Simulation summary

Task: estimate the MACE-MPA-0 (machine-learned potential) result for La2Au2AlInGa4 (space group Pmm2) (1 + 1 superlattice).
Answer: ΔHf -0.6 eV/atom

Q: What does DFT-r2SCAN give for TiW2N (space group P4/nmm)?
A: The ΔHf is -0.8 eV/atom.

Q: What does DFT-PBEsol give for Zr4Pt4SiGe3 (space group Pm)?
A: The ΔHf is -1.1 eV/atom.

Task: estimate the MACE-MPA-0 (machine-learned potential) result for Hg2SnGeAs2P2 (space group C2) (1 + 1 superlattice).
Answer: ΔHf 0.0 eV/atom